First-principles data

| compound | symmetry | case | functional | result | measured |
|---|---|---|---|---|---|
| ScAgSe₂ | P-3m1 | - | r²SCAN+rVV10 | total (electronic + ionic) dielectric constant 22 | - |
| FeReW | P3m1 | - | r2SCAN meta-GGA | formation energy 0.0 eV atom⁻¹ | - |
| cristobalite-type BAsO4 | I-4 | - | r²SCAN, of the electrons alone, at long wavelengths | optical index n 1.690; birefringence 0.016 | refractive index 1.68 (tetragonal, at 589 nm) |
| Li₁₂P₄O₁₄S₂ | Cm | gap: G0W0 | the Bethe-Salpeter equation (on r²SCAN's bands) | Bethe-Salpeter binding energy Eb of the first singlet exciton 2.177 eV; singlet–triplet energy gap ΔEST 585.0 meV | - |